First-principles data

When the formation of [SnF5(H2O)]⁻ from [SnF4(H2O)2] and F⁻ in water with release of H2O is calculated with LC-ωPBE-D3(BJ)/SMD//B3LYP-D4 with no outer waters (remark: the same calculation in ωB97M-V/SMD missed its lab check; the method's mean absolute error on like measurements is 8.8 log units), the log10 of the stability constant at 25 °C is 20.2.

When the gas-phase dissociative ionization e⁻ + GaMe2(OCH2CF3) → GaMe2⁺ + OCH2CF3 + 2 e⁻ is calculated with B2GP-PLYP-D3(BJ)//ωB97X-D3(BJ) (remark: not checked against measurements), the 0 K thermochemical limit for the reaction is 10.26 eV.

When the gas-phase reaction MoCpMe(CO)3 + NH3 → MoMe(NH2)(CO)3 + CpH is calculated with transition-state theory on CCSD(T)//PBE0-D3(BJ) (remark: not checked against measurements; the barrier from the reactants' complex may be much higher), the log10 of the rate per molecule in s⁻¹ at a co-reactant partial pressure of 100 Pa and 200 °C is -22.3, the log10 of the rate per molecule in s⁻¹ at a co-reactant partial pressure of 100 Pa and 300 °C is -17.9 and the log10 of the rate per molecule in s⁻¹ at a co-reactant partial pressure of 100 Pa and 400 °C is -14.8.

We ran rev-vdW-DF2 on the decomposition of surface-bound CHC to surface-bound C2 and H on Ru(0001) with 3.9 coadsorbed O atoms per nm² (simulation cell of 1.02 nm² in the surface plane) (remark: not checked against measurements) and found that its energy change of the surface reaction, each species adsorbed on its own is 0.75 eV.